Computed values

Task: estimate the r²SCAN result for the BaSb2O6 (11-20) surface in P-31m, no. 162 (t_film = 10.8 Å).
Answer: surface energy 1.16 J/m2

Q: What does r²SCAN give for the YAuGe (11-20) surface in P63mc, no. 186 (t_film = 6.7 Å) (remark: doubtful: it includes the strain energy of another functional's geometry)?
A: The surface energy is 1.42 J/m2.

Task: estimate the GGA-PBEsol result for the AgCuClBr (11-20) surface in P3m1, no. 156 (t_film = 4.0 Å).
Answer: surface energy 0.12 J/m2

Q: What does r²SCAN give for the (10-10) surface of VMoN2 in P-3m1 (9.7 Å film) (remark: doubtful: it includes the strain energy of another functional's geometry)?
A: The surface energy is 2.24 J/m2.

Task: estimate the GGA-PBEsol result for the YScInN3 (0 1 0) surface in Imm2, no. 44 (t_film = 4.7 Å).
Answer: surface energy 0.98 J/m2

Q: What does EAM (force field) give for the NiAgAl2 (11-20) surface in R3m, no. 160 (t_film = 5.7 Å)?
A: The surface energy is 1.18 J/m2.

When TiO2 (rutile, P42/mnm) is measured, the mean surface energy is 2.2 J/m² (calorimetry).
Task: estimate the LDA result for the TiO2 (0 0 1) surface in Pnma, no. 62 (t_film = 18.1 Å) (remark: doubtful: it includes the strain energy of another functional's geometry).
Answer: surface energy 1.06 J/m2

Q: What does PET-OMat-S (machine-learned potential) give for the (001) surface of Na2S in Pnma (16.6 Å film)?
A: The surface energy is 0.36 J/m2.

Q: What does GGA-PBE give for the TiNbO4 (1 0 0) surface in I-4m2, no. 119 (t_film = 5.9 Å)?
A: The surface energy is 0.64 J/m2.

Task: estimate the r²SCAN result for the Sn2ZnO3 (1 0 0) surface in C2/m, no. 12 (t_film = 13.3 Å).
Answer: surface energy 0.50 J/m2

Q: What does GGA-PBE give for the Li2IrGa (1 1 0) surface in F-43m, no. 216 (t_film = 4.2 Å) (remark: doubtful: it includes the strain energy of another functional's geometry)?
A: The surface energy is 0.94 J/m2.

Task: estimate the MACE-MPA-0 (machine-learned potential) result for the ordered Zr0.5Ti0.5O2 (1 0 0) surface in Pmn21, no. 31 (t_film = 7.8 Å).
Answer: surface energy 0.49 J/m2

Task: estimate the PBE+D3(BJ) result for the cubic Ag2O (1 1 1) surface in Pn-3m, no. 224 (t_film = 11.1 Å).
Answer: surface energy 0.82 J/m2

Task: estimate the GGA-PBE result for the γ′-Cu3Al (0 0 1) surface (t_film = 4.6 Å).
Answer: surface energy 1.25 J/m2

Q: What does r²SCAN give for the HfWO4 (1 0 0) surface in Pmn21, no. 31 (t_film = 4.5 Å) (remark: doubtful: it includes the strain energy of another functional's geometry)?
A: The surface energy is 1.84 J/m2.

Task: estimate the MACE-MPA-0 (machine-learned potential) result for the orthorhombic PtSi (1 0 0) surface (t_film = 11.2 Å).
Answer: surface energy 1.46 J/m2